Calculated properties

According to AM05, CaAlBr6 (space group Fm-3m) has a DOS near E_F (about ±0.2 eV) of 0.924 states/eV per atom.

According to r2SCAN meta-GGA, Ti2GaC MAX phase (+3% biaxial strain in the (11-20) plane) has a mean atomic volume of 14.3 Å^3/atom.